Simulation summary

crystal; space group; system; functional; remark; result
R-stacked bilayer MoSe2 sliding from the AbA BcB to the AbA CaC configuration; -; biaxially strained by +2%, stacking written from the bottom layer up, anion sites capitalized; optB86b-vdW; "not checked against measurements; sensitive to the choice of valence shells"; "shear domain wall energy (Frenkel-Kontorova model) 0.880 eV/nm; tensile DW energy (FK model) 1.414 eV/nm; tensile DW width (FK model) 5.57 nm"
bare Ru(0001) surface; -; I atom (bonded to 3 Ru of the surface) of reacted TiI4 (split into I3Ti (on Ru) and I (on Ru)), at a coverage of 0.99/nm²; PBEsol ΔSCF on r2SCAN+rVV10 geometries; "its lab check passed, but had no case like this; other products may be lower"; I 3d5/2 core-level binding energy relative to E_F (calibrated against one experimental peak) 620.09 eV
α-quartz SiO2; -; silicon-site magnesium, total spin moment of 0 μB in the 0 charge state and 1 μB in the -1 charge state; HSE06 hybrid DFT; it has rearranged away from the named sites; "(0/−) charge transition level above the VBM 2.15 eV; (0/−) charge transition level below the CBM 5.68 eV"
GaP; -; phosphorus-site hydrogen, within the RTA at T = 300 K, neutral vacancy-interstitial-type complex with hydrogen off-center, concentration 1x10^20 cm^-3; PBEsol (partly with r2SCAN force constants) + T-matrix and Boltzmann transport; the same calculation in r2SCAN missed its lab check; "vibrational frequency below which modes carry 50% of the phonon heat flux 1.2 THz; mean free path below which phonons carry 50% of the heat 590 nm"
CH3C(CH2)CH3 adspecies on the Si termination of Mo5Si3(110); -; -; rev-vdW-DF2; this method missed its lab check; "E_ads (negative if bound) -1.36 eV; energy of formation from CH4(g) and H2(g) 1.93 eV"
gas-phase reaction GeMe3(SiH3) → GeMe3 + SiH3; -; -; PBE0-D3(BJ); -; "r(Ge-Si), leaving ligand, reactant geometry 2.381 Å; total Wiberg-Mayer bond order to the leaving ligand 0.95; inverse compliance constant of the breaking bond 156 N/m; QTAIM charge of the leaving ligand in the reactant 0.01 e; electronic dissociation energy to unrelaxed fragments 312 kJ mol⁻¹"
SiHF2Cl⁺ → SiHF2⁺ + Cl (gas phase); -; -; ωB97M-V//ωB97X-D3(BJ); not checked against measurements; dissociation energy (T = 0 K) 1.18 eV
regular arsenic-arsenic bond near the interface of Al2O3 with the arsenic-terminated (001) face of In0.5Ga0.5As; -; 1.2 Å into the In0.5Ga0.5As from interface 2, the lower As-terminated (001) face of In0.5Ga0.5As against Al2O3, total charge 0, reaction: As-As + H2 → As-H + H-As; RPBE + transition-state theory with a kT/h prefactor; "one path at one site in one model; a higher saddle may be missing; more than one step, with one saddle converged; not checked against measurements"; "log10 of the ZPE-corrected forward rate constant in s⁻¹ at 125 °C -2.1; log10 of the ZPE-corrected forward rate constant in s⁻¹ at 400 °C 4.3; log10 of the ZPE-corrected reverse rate constant in s⁻¹ at 125 °C 1.0; log10 of the ZPE-corrected reverse rate constant in s⁻¹ at 400 °C 6.1"
neutral Nb atom interacting with a neutral Hf atom in vacuum; -; ΔE = E_pair − ΣE_atom, lowest electronic state identified; scalar-relativistic MP2; "not checked against measurements; lacks spin-orbit coupling, which matters here; far from CCSD(T), as second order isn't enough"; "energy relative to the separated atoms at R = 1.4 Å 25.55 eV; energy relative to the separated atoms at R = 1.5 Å 12.99 eV; energy relative to the separated atoms at R = 1.6 Å 5.241 eV"
Mn on S's site in free-standing monolayer 2H-WS2; -; -; r2SCAN+rVV10; not checked against measurements; formation energy when neutral (from α-Mn and α-S) 3.22 eV
Cu_2 on clean Ge(100)-p(2×2) with buckled dimers; -; lowest-energy structure found, unreacted with the surface; DFT (PBEsol); "the same calculation in r2SCAN+rVV10 missed its lab check; an atom lies within the surface"; "energy released per atom when isolated adatoms aggregate into the cluster (positive if exothermic) 0.31 eV; detachment energy of one atom to an isolated adatom 0.63 eV; per-atom energy with the bulk metal as zero 0.54 eV; energy released per atom on forming the adsorbed cluster from free gas-phase atoms (positive if exothermic) 3.54 eV"
alpha-Al2O3; -; oxygen-site nitrogen, zero net charge, N↑ − N↓ = 1; r2SCAN meta-GGA; -; N off-site displacement Δr 0.04 Å
4H-SiC; -; fluorine interstitial next to the fluorine interstitial, 4H, q = -1, S = 1/2, approx. Cs point group; r2SCAN on HSE06 geometries; this charge is never the stable one; "total carbon spin population 0.84 electrons; total fluorine spin population 0.09 electrons; total silicon spin population 0.07 electrons"
the reaction cyclo[C(CHCH)CHCHCHCHCH]* + O* → cyclo[C(CHCH)CCHCHCHCH]* + OH* on Mo(321); -; -; harmonic transition-state theory on RPBE//rev-vdW-DF2; the barrier may be too low, as DFT didn't follow the whole path; log10 of the reverse reaction rate per site in s⁻¹ at unit coverages and 300 °C 7.8
a-In–Ga–Zn–O with cation ratio In:Ga:Zn = 1:4:1; -; "O atom (neighbours Ga at 1.83 Å (which has 3 O), Ga at 1.86 Å (4 O), Zn at 1.99 Å (4 O); 2.99 Å from the defect) at an O vacancy (charge +1; the missing O was bonded to 3 Ga; nearest metals Ga at 1.8 Å, Ga at 2.4 Å, Ga at 2.8 Å, Ga at 2.9 Å and Ga at 3.1 Å)"; HSE06 on r2SCAN geometries; "not checked against measurements; a learned potential made the glass; this form is never the stable one in HSE06"; "¹⁷O a_iso -47.9 MHz; ¹⁷O hyperfine coupling A_xx (smallest-magnitude principal value) -36.3 MHz; ¹⁷O hyperfine coupling A_yy (intermediate-magnitude principal value) -37.1 MHz; oxygen-17 principal hyperfine parameter A of largest magnitude -70.3 MHz"
Li2AuBi; #216; r2SCAN-optimized geometry; r2SCAN + spin-orbit coupling + Boltzmann transport with a constant mean free path; "the same calculation in r2SCAN missed its lab check; the lattice has imaginary phonons at 295 K in one or more functionals"; low-field Hall coefficient R_0 at T = 295 K -34.7 ×10⁻¹⁰ m³/C
product complex of the gas-phase protolysis Rh(Me-amd)(CO)2 + CH3OH → Rh(CH3O)(CO)2 + HMe-amd; -; "singlet; HMe-amd: N,N'-dimethylacetamidine, Me-amd: N,N'-dimethylacetamidinate"; r2SCAN-D4//ωB97X-D3(BJ); not checked against measurements; relative enthalpy at 298 K (vs. separated reactants) -52.2 kJ mol⁻¹
model native oxide of Mo: a-MoO3, 4.1 OH nm⁻²; -; "reaction O-H* + Ru(tmm)(CO)3 → O-Ru(CO)3(tmm·H)* (Ru(tmm)(CO)3 = tricarbonyl(trimethylenemethane)ruthenium) at a full inhibitor layer of (dimethylamino)trimethylsilane (bound by SiMe3(NMe2) + H* → SiC3H9* + C2H7N; 2.7 per nm²), lateral cell area: 1.46 nm²"; r2SCAN+rVV10; "not checked against measurements; a surface atom is drawn up, over an unknown barrier; one patch of a glass that a learned potential made"; adsorbed-product state energy with respect to the isolated reactants -0.14 eV
NH2/OH/NH-terminated amorphous Si2N2O (1.7, 3.4 and 3.4 groups/nm², respectively); -; Ge2H6 adsorbed, 1.18 nm² surface unit cell, gas-phase pressure of 10 Pa; transition-state theory on HSE06-D3(BJ)//r2SCAN+rVV10; "not checked against measurements; one patch of a glass that a learned potential made; the slab has a lower form"; common logarithm of the fraction of sites occupied by the intact molecule at equilibrium at 250 °C, disregarding reactions -6.9
aqueous oxidation of the Ge-Ge bond of Ge(GeH3)(SiH3)(OH)-GeH3 (a cluster model of SiGe) by peracetic acid; -; oxidation in a single elementary step, 1 molar etchant, 3 more waters included explicitly; r2SCAN-D4/SMD//B3LYP-D4; "this method missed its lab check; B3LYP-D4 and ωB97M-V disagree, so the saddle may be misplaced; ωB97M-V's barriers for Ge and SiGe are far above those from measured etch rates"; "Gibbs free energy barrier at 25 °C (largest rise from the reactants or any preceding minimum) 74.0 kJ mol⁻¹; decadic logarithm of the Eyring–Polanyi rate per bond in s⁻¹ at 25 °C with etchant at 1 mol dm⁻³ -0.2"
low-density a-InGaZnO4 model with ρ = 5.24 g·cm⁻³; -; "In atom (with a share of the trapped electrons; neighbours O at 2.07, 2.11 and 2.12 Å; nearest metal In at 2.77 Å; 1.46 Å from the defect) at an O vacancy (charge 0; the missing O was bonded to 3 In and 1 Zn; nearest metals In at 1.5 Å, In at 2.0 Å, Zn at 2.8 Å, In at 2.8 Å and In at 3.3 Å)"; r2SCAN meta-GGA; "not checked against measurements; a learned potential made the glass; with the core hole its sign may differ"; "initial-state indium 1s core-electron binding energy minus its mean value in the film without defects 0.20 eV; In 1s BE shift (initial state only, same atom, defective minus pristine) 0.19 eV"
the reaction CH3CH(CH3)NCHCHNC(CH2)CH3* → CH3CH(CH3)NCHCNC(CH2)CH3* + H* on Ni-terminated δ-Ni2Si(100) (axes b < a < c); -; -; rev-vdW-DF2; not checked against measurements; ΔE_rxn (species adsorbed separately) 0.28 eV
Ta; #229; substitutional Ar (Ar_Ta) in the off-centre configuration; LAK + defect scattering theory; -; dilute-limit defect resistivity per at.% 8.94 μΩ cm per at.%
gas-phase reaction W((CH3)3CN)2(N(CH3)2)2 → W((CH3)3CN)2(N(CH3)2) + N(CH3)2; -; -; r2SCAN-D4//PBE0-D3(BJ); not checked against measurements; Δ_rH(298 K) 334.8 kJ mol⁻¹
CHNC* + O* → CNC* + OH* step on the (0001) surface of Co; -; -; rev-vdW-DF2; not checked against measurements; ΔE_rxn (species adsorbed separately) 0.36 eV
RhSi; Pnma; off-center H on Rh's site; LAK + defect scattering theory; "not checked against measurements; only the initial slope, as a whole at.% may add far less"; Δρ_0,avg/c in the dilute limit 156 μΩ cm per at.%
gaseous AlCl(OSiMe3); -; name: chloro(trimethylsiloxo)aluminium; ωB97M-V//ωB97X-D3(BJ); -; "proportion of Al 3s character in the vertically ionised molecular orbital 48 %; proportion of Al 3p character in the vertically ionised molecular orbital 24 %; proportion of Cl 3p character in the vertically ionised molecular orbital 14 %; proportion of O 2p character in the vertically ionised molecular orbital 4 %; contribution from outside the free atoms' occupied shells to the orbital emptied by vertical ionisation 6 %; hole-orbital RMS radius (vertical ionisation) 1.8 Å"
gaseous AlMe(SMe)⁺; -; cation of: (methanethiolato)(methyl)aluminium; ωB97M-V//ωB97X-D3(BJ); -; ground state multiplicity M 1
Na interstitial in hydrogenated amorphous silicon carbonitride (a-SiCN:H, 21 at.% H); -; charge q = +1, average of all cells; r2SCAN+rVV10 on r2SCAN geometries; "not checked against measurements; the glass is a bond-switching model; the guest binds to a flaw of the glass in some cells"; barrier for 10 Å migration out of its deepest site 1.68 eV
m-ZrO2; -; vacant oxygen site next to oxygen-site chlorine, charge -2, spin 1/2, on the O site with 4 Zr at a mean 2.21 Å and the O site with 3 Zr at a mean 2.09 Å, about C1 symmetry, nucleus: Zr with 7 O at 2.06 to 2.25 Å, 3.44 Å from the atom with the most spin; PBEsol on HSE06 geometries; "hardly checked against measurements for such a metal; the orbital term is left out, and may be large; the isotropic part lacks core polarization"; b(⁹¹Zr) (axial hf coupling, A∥ = a + 2b) 0.30 MHz
gaseous Ru(dmbd)(CO); -; name: carbonyl(2,3-dimethylbutadiene)ruthenium; ωB97M-V//ωB97X-D3(BJ); -; "ΔE_relax (cation, neutral geometry → cation geometry) -0.70 eV; anion energy change on optimisation from the neutral molecule's geometry -0.25 eV"
the gas-phase ion-pair formation e⁻ + nBuSH → CH2CH2SH⁻ (as loosely held pieces) + C2H5⁺ + e⁻; -; parent molecule: 1-butanethiol; ωB97M-V//ωB97X-D3(BJ); not checked against measurements; thermochemical threshold at 0 K 9.63 eV